At the ωB97M-V/SMD//B3LYP-D4 level, Si-O bond breaking by H₃PO₄(aq) in SiO₂ modeled as a Si(OH)₃-OSiH₃ cluster (no added explicit waters, c(etchant) = 1 mol dm⁻³, via an associative pathway) (remark: this method missed its lab check) shows a gas-phase electronic part of the Gibbs energy barrier at 25 °C of -25.9 kJ/mol, a continuum solvation part of the Gibbs energy barrier at 25 °C of 44.8 kJ/mol, a zero-point part of the Gibbs energy barrier at 25 °C of 4.1 kJ/mol, a thermal enthalpy part of the Gibbs energy barrier at 25 °C of -3.6 kJ/mol and an entropic (-TΔS) part of the Gibbs energy barrier at 25 °C of 59.1 kJ/mol.
According to LAK on r2SCAN geometries, GaN (P63mc) at a doping level of 1.2×10²¹ cm⁻³ (2.78% substitution of Ga by Mn) (ordered neutral dopants, r2SCAN lattice parameters of the pristine host, site symmetry 3m, spin-orbit coupling neglected) (remark: not checked against measurements) has a shift on doping of the lowest level into which the valence band edge splits (majority spin) of -0.103 eV, a spectral weight of the lowest level into which the valence band edge splits (majority spin) of 81 %, a shift on doping of the second-lowest level into which the valence band edge splits (majority spin) of 1.261 eV and a spectral weight of the second-lowest level into which the valence band edge splits (majority spin) of 15 %.
At the HISS level, Mn on Hf's site in HfSiO4 [I41/amd] (net spin 4 μB at charge -1 and 5 μB at charge -2) (remark: such barriers missed their lab check, and real ones can be far lower) shows a classical capture barrier from the configuration-coordinate curves (electron capture at charge -1) of 1.79 eV, a Marcus capture barrier (electron capture at charge -1) of 2.04 eV, a classical capture barrier from the configuration-coordinate curves (hole capture at charge -2) of 1.24 eV and a Marcus capture barrier (hole capture at charge -2) of 0.60 eV.
According to HSE06-D3(BJ) on r2SCAN+rVV10 geometries, one P atom on free-standing pristine monolayer 1H-MoS2 (remark: barely checked against measurements; a lower state that displaces an atom of the sheet isn't counted) has a binding energy (at its deepest site, against the free atom, positive if bound) of 0.88 eV.